Q: What does transition-state theory on optB88-vdW//r²SCAN+rVV10 give for MoO2Cl2 adsorbed on a full inhibitor layer of aniline (bound by aniline → C6H6N* + ½ H2; 4.0 per nm²), less one molecule per cell, on ruthenium (0001) surface with an ordered (2×2) oxygen adlayer in hcp hollows at 1/4 monolayer coverage (lateral cell area: 1.76 nm²) (remark: not checked against measurements; with estimated vibrations)?
A: The Ea(molecular desorption, 400 °C) in the Arrhenius rate law is 1.60 eV, the log10 of the rate constant for non-dissociative desorption in s⁻¹ at 250 °C is 1.7, the log10 of the rate constant for non-dissociative desorption in s⁻¹ at 400 °C is 5.2 and the log10 of the rate constant for non-dissociative desorption in s⁻¹ at 550 °C is 7.3.

Task: estimate the r²SCAN+rVV10 result for the reaction Ru(PhEt)(Et-chd) → Ru(PhEt)* + Et-chd (Ru(PhEt)(Et-chd) = (1-ethyl-1,4-cyclohexadiene)(ethylbenzene)ruthenium) on bare amorphous Al₂O₃ surface (lateral cell area: 1.11 nm²) (remark: one patch of a glass that a learned potential made).
Answer: ΔE_des (gaseous product) 0.93 eV

Task: estimate the optB88-vdW//r²SCAN+rVV10 result for Mo(CO)6 adsorbed on a full inhibitor layer of thiophene (bound by thiophene → C4H3S* + ½ H2; 3.9 per nm²) on bare TiN(100) slab (lateral cell area: 1.78 nm²) (remark: not checked against measurements; its electronic state is in doubt).
Answer: ΔE_ads for the molecularly adsorbed state (negative = stable) -0.67 eV

Q: What does optB88-vdW//r²SCAN+rVV10 give for the reaction MoO2Cl2 → MoOCl2* + O* at a full inhibitor layer of butanethiol (bound by BuSH → C4H9S* + ½ H2; 5.0 per nm²), less one molecule per cell, on Mo(110), with half a layer of O in threefold hollows (2×1) (1.82 nm² cell) (remark: not checked against measurements; the inhibitors move aside, over an unknown barrier; the reference layer relaxed to a lower form)?
A: The reaction energy from the separated reactants to the adsorbed products is -1.33 eV.